gaseous Fe(iPr-amd)2, name: bis(N,N'-diisopropylacetamidinato)iron | binary-encounter-Bethe (BEB) theory on Hartree-Fock orbitals with an ωB97M-V threshold (remark: not checked against measurements) | Maxwellian EII rate coefficient at kT_e = 2 eV 1.3e-15 m³/s | Maxwellian EII rate coefficient at kT_e = 3 eV 9.3e-15 m³/s | Maxwellian EII rate coefficient at kT_e = 5 eV 6e-14 m³/s | Maxwellian EII rate coefficient at kT_e = 10 eV 3.3e-13 m³/s
gaseous Al(O2CH)2, name: bis(formato)aluminium | binary-encounter-Bethe (BEB) theory on G0W0 levels//ωB97X-D3(BJ) (remark: not checked against measurements) | Maxwellian EII rate coefficient at kT_e = 2 eV 3.9e-16 m³/s | Maxwellian EII rate coefficient at kT_e = 3 eV 2.5e-15 m³/s | Maxwellian EII rate coefficient at kT_e = 5 eV 1.5e-14 m³/s | Maxwellian EII rate coefficient at kT_e = 10 eV 7.7e-14 m³/s